According to r2SCAN+U, a random alloy of LaTi0.5Ga0.5O3 [Pnma] has a ΔH_f of -3.31 eV per atom. At the r2SCAN+rVV10 level, Ba6Pd2Au [C2/m] shows a ΔH_f of -0.45 eV per atom. According to DFT-r2SCAN, a random alloy of MgGe0.75Si0.25As2 [I-42d] has a ΔH_f of -0.37 eV per atom. At the r2SCAN+rVV10 level, BaTaSe3 [P63/mmc] shows a ΔH_f of -1.53 eV per atom. According to DFT-r2SCAN, a random alloy of (In0.104Al0.896)2O3 [R-3c] has a ΔH_f of -3.10 eV per atom. According to DFT-r2SCAN, a random alloy of La3Ir0.75Ta0.25O7 [Cmcm] has a ΔH_f of -3.06 eV per atom. At the DFT-r2SCAN level, a random alloy of Cu2Cd0.25Mn0.75SiS4 [Pmn21] shows a ΔH_f of -0.69 eV per atom. At the DFT-r2SCAN level, a random alloy of Co2Mn0.25Ti0.75Sn [Fm-3m] shows a ΔH_f of -0.31 eV per atom.